{"compound": "monoclinic SnSi3CGe3", "space_group": "Cm, #8", "method": "PET-MAD-S 1.6 (machine-learned potential)", "remark": "without LO-TO splitting", "highest phonon wavenumber at q = 0 (without LO–TO splitting) [1/cm]": 733}
{"compound": "rhombohedral SnCdPAs", "space_group": "R3m, #160", "method": "PET-OMat-S (machine-learned potential)", "remark": "without LO-TO splitting", "highest phonon wavenumber at q = 0 (without LO–TO splitting) [1/cm]": 265}